Computed values

amorphous In-Ga-Zn oxide (In:Ga:Zn = 4:1:1), In atom (bonded to 6 O; 3.97 Å from the defect) at an O vacancy holding one H (charge -1; as H on metal; the missing O was bonded to 1 In and 2 Ga; nearest metals Zn at 1.7 Å, In at 1.8 Å, In at 2.3 Å, In at 2.4 Å and Ga at 3.5 Å); DFT-r2SCAN (remark: not checked against measurements; a learned potential made the glass; metals trap two of the electrons, and in HSE06 such forms are almost never as stable as charge +1; without the cell's charged background, about 0.2 eV higher per unit of positive charge; with the core hole its sign may differ); initial-state indium 1s core-electron binding energy minus its mean value in the film without defects 0.14 eV; ΔE_B(In 1s, initial state) with respect to the same site in the defect-free cell 0.21 eV
amorphous InGaZnO_x (In/Ga/Zn molar ratio 1/1/4), In atom (bonded to 5 O; 3.83 Å from the defect) at an O vacancy holding two H (charge +2; as one H on metal and a hydroxyl; the missing O was bonded to 4 Zn; nearest metals Zn at 2.0 Å, Zn at 2.3 Å, Zn at 2.3 Å, Zn at 2.3 Å and Zn at 3.5 Å); DFT-r2SCAN (remark: not checked against measurements; a learned potential made the glass; without the cell's charged background, about 0.2 eV higher per unit of positive charge; with the core hole its sign may differ); initial-state indium 1s core-electron binding energy minus its mean value in the film without defects 0.00 eV; ΔE_B(In 1s, initial state) with respect to the same site in the defect-free cell -0.08 eV
amorphous In-Zn-O with In:Zn = 2:1, In atom (bonded to 6 O; 3.25 Å from the defect) at an O vacancy (charge +2; the missing O was bonded to 3 In; nearest metals In at 2.2 Å, In at 2.2 Å, In at 2.8 Å, In at 3.3 Å and In at 3.6 Å); DFT-r2SCAN (remark: not checked against measurements; a learned potential made the glass; includes a lasting rearrangement of the glass; without the cell's charged background, about 0.2 eV higher per unit of positive charge; with the core hole its sign may differ); initial-state indium 1s core-electron binding energy minus its mean value in the film without defects 0.12 eV; ΔE_B(In 1s, initial state) with respect to the same site in the defect-free cell 0.01 eV
low-density a-InGaZnO4 (ρ = 5.53 g/cm³), In atom (bonded to 4 O and 1 H; to 4 O without the defect; 1.85 Å from the defect) at interstitial H (charge -1; as H on metal; nearest metals Zn at 1.7 Å, In at 1.9 Å, Ga at 3.1 Å, Ga at 3.4 Å and Zn at 3.4 Å); DFT-r2SCAN (remark: not checked against measurements; a learned potential made the glass; usually not the lowest form at this charge; without the cell's charged background, about 0.2 eV higher per unit of positive charge; with the core hole its sign may differ); initial-state indium 1s core-electron binding energy minus its mean value in the film without defects -0.20 eV; ΔE_B(In 1s, initial state) with respect to the same site in the defect-free cell -0.44 eV
amorphous-phase In2O3, In atom (neighbours O at 2.10, 2.15, 2.20, 2.21, 2.22 and 2.23 Å; nearest metal In at 3.20 Å; 2.76 Å from the defect) at interstitial H (charge +1; as a hydroxyl; nearest metals In at 2.5 Å, In at 2.5 Å, In at 2.6 Å, In at 2.7 Å and In at 2.8 Å); DFT-r2SCAN (remark: not checked against measurements; a learned potential made the glass; without the cell's charged background, about 0.2 eV higher per unit of positive charge; with the core hole its sign may differ); initial-state indium 1s core-electron binding energy minus its mean value in the film without defects -0.24 eV; ΔE_B(In 1s, initial state) with respect to the same site in the defect-free cell 0.35 eV
amorphous In-Ga-Zn oxide (In:Ga:Zn = 3:1:2), In atom (bonded to 6 O; 3.84 Å from the defect) at an O vacancy holding one H (charge +1; as H on metal; the missing O was bonded to 2 In and 2 Zn; nearest metals Zn at 1.9 Å, In at 2.1 Å, In at 2.9 Å, Zn at 3.1 Å and Ga at 3.1 Å); DFT-r2SCAN (remark: not checked against measurements; a learned potential made the glass; without the cell's charged background, about 0.2 eV higher per unit of positive charge; with the core hole its sign may differ); initial-state indium 1s core-electron binding energy minus its mean value in the film without defects -0.10 eV; ΔE_B(In 1s, initial state) with respect to the same site in the defect-free cell 0.02 eV
amorphous In-Ga-O with In:Ga = 3:1, In atom (bonded to 6 O; 3.04 Å from the defect) at interstitial H (charge +1; as a hydroxyl; nearest metals In at 2.5 Å, In at 2.7 Å, In at 2.7 Å, In at 2.9 Å and In at 3.0 Å); DFT-r2SCAN (remark: not checked against measurements; a learned potential made the glass; includes a lasting rearrangement of the glass; without the cell's charged background, about 0.2 eV higher per unit of positive charge; with the core hole its sign may differ); initial-state indium 1s core-electron binding energy minus its mean value in the film without defects -0.10 eV; ΔE_B(In 1s, initial state) with respect to the same site in the defect-free cell -0.18 eV
amorphous InGaZnO_x (In/Ga/Zn molar ratio 1/1/2), In atom (bonded to 5 O; 2.64 Å from the defect) at interstitial H (charge -1; as a hydroxyl; nearest metals In at 2.5 Å, In at 2.6 Å, In at 2.8 Å, Zn at 2.8 Å and Ga at 3.0 Å); DFT-r2SCAN (remark: not checked against measurements; a learned potential made the glass; metals trap two of the electrons, and in HSE06 such forms are almost never as stable as charge +1; includes a lasting rearrangement of the glass; without the cell's charged background, about 0.2 eV higher per unit of positive charge; with the core hole its sign may differ); initial-state indium 1s core-electron binding energy minus its mean value in the film without defects 0.02 eV; ΔE_B(In 1s, initial state) with respect to the same site in the defect-free cell 0.35 eV
amorphous InGaZnO_x (In/Ga/Zn molar ratio 10/1/1), In atom (neighbours O at 2.04, 2.13, 2.19 and 2.38 Å; H at 1.73 Å; nearest metal Zn at 3.15 Å; 1.73 Å from the defect) at interstitial H (charge -1; as H on metal; nearest metals In at 1.7 Å, In at 2.2 Å, Zn at 2.3 Å, Zn at 3.4 Å and In at 3.5 Å); DFT-r2SCAN (remark: not checked against measurements; a learned potential made the glass; usually not the lowest form at this charge; includes a lasting rearrangement of the glass; without the cell's charged background, about 0.2 eV higher per unit of positive charge; with the core hole its sign may differ); initial-state indium 1s core-electron binding energy minus its mean value in the film without defects 0.38 eV; ΔE_B(In 1s, initial state) with respect to the same site in the defect-free cell 0.02 eV
amorphous InGaZnO_x (In/Ga/Zn molar ratio 1/2/1), In atom (bonded to 5 O; 3.63 Å from the defect) at an O vacancy holding two H (charge 0; as two H on metals; the missing O was bonded to 1 In, 2 Ga and 1 Zn; nearest metals Ga at 1.8 Å, Ga at 2.1 Å, In at 2.1 Å, Zn at 2.6 Å and Zn at 3.6 Å); DFT-r2SCAN (remark: not checked against measurements; a learned potential made the glass; with the core hole its sign may differ); initial-state indium 1s core-electron binding energy minus its mean value in the film without defects 0.30 eV; ΔE_B(In 1s, initial state) with respect to the same site in the defect-free cell 0.01 eV
amorphous InGaZnO_x (In/Ga/Zn molar ratio 1/3/6), In atom (bonded to 6 O; 3.78 Å from the defect) at an O vacancy (charge 0; the missing O was bonded to 1 Ga and 3 Zn; nearest metals Zn at 1.5 Å, Zn at 1.6 Å, Zn at 1.9 Å, Ga at 2.6 Å and Zn at 3.1 Å); DFT-r2SCAN (remark: not checked against measurements; a learned potential made the glass; includes a lasting rearrangement of the glass; with the core hole its sign may differ); initial-state indium 1s core-electron binding energy minus its mean value in the film without defects -0.29 eV; ΔE_B(In 1s, initial state) with respect to the same site in the defect-free cell -0.10 eV
amorphous In-Ga-O with In:Ga = 1:2, In atom (with a share of the trapped electrons; neighbours O at 2.22, 2.27, 2.29, 2.31, 2.35 and 2.44 Å; nearest metal Ga at 2.62 Å; 2.78 Å from the defect) at interstitial H (charge -1; as a hydroxyl; nearest metals Ga at 2.3 Å, Ga at 2.6 Å, Ga at 2.7 Å, In at 2.8 Å and Ga at 3.1 Å); DFT-r2SCAN (remark: not checked against measurements; a learned potential made the glass; metals trap two of the electrons, and in HSE06 such forms are almost never as stable as charge +1; includes a lasting rearrangement of the glass; without the cell's charged background, about 0.2 eV higher per unit of positive charge; with the core hole its sign may differ); initial-state indium 1s core-electron binding energy minus its mean value in the film without defects -0.05 eV; ΔE_B(In 1s, initial state) with respect to the same site in the defect-free cell 0.02 eV